Computed values

Compound  System  Functional  Energy difference ΔE with respect to the unstrained lattice [meV/atom]  avg. in-plane stress (+ = tension) [GPa]
GaN  (10$\bar{1}$0) biaxial strain, ε$_{∥}$ = +3%, ε$_{⊥}$ = 0  PET-MAD-S 1.6 (machine-learned potential)  27.53  12.09